Computed values

1. La2PdSi2 [C2/m]: DFT (r2SCAN) elastic constant C46 -11.0 GPa